DFT results

SevenNet-l3i5 (machine-learned potential) predicts that rhombohedral AlCuF6 (space group R-3) has a formation enthalpy of -2.43 eV/atom.